Computed values

formula & space group & functional & atomic volume [Å³/atom] \\
\hline
monoclinic Li2Tl2US4 & C2/m & r2SCAN meta-GGA & 24 \\
MgFeV(P2O7)2 & P1 & r2SCAN+U & 12 \\
Zn$_3$FeCr$_8$S$_{16}$ & R3m & r2SCAN meta-GGA & 18 \\
SnAs$_2$Te$_4$ & R$\bar{3}$m & r2SCAN+rVV10 & 29 \\